Computed values

| Compound | Symmetry | System | Functional | Remark | Energy above its best site at the step [eV] |
|---|---|---|---|---|---|
| nickel monoaluminide | Pm-3m | atomic F_ads on the (110) face, unreconstructed vicinal (5 4 -1) surface, steps along [1-11], terrace width 10.5 Å, one F per 9.9 Å of step length, F at a step site, bound to 1 step-edge Al | DFT (PBEsol) | not checked against measurements; on a coarse k-mesh; may be a saddle | 0.20 |